Calculated properties

When trinickel diselenide (011̄2) [R32] on top of scandium(III) telluride (001) [Fddd] is calculated with r2SCAN+rVV10 (remark: this method failed a lab check: work of separation), the work of separation is 0.991 J/m².

We ran r2SCAN+rVV10 with HSE06 band edges on Ia-3 Sc2O3(110) on Fm-3m Na2Se(110) and found that its valence offset (film less substrate) is -1.70 eV and its conduction offset (film less substrate) is 1.04 eV.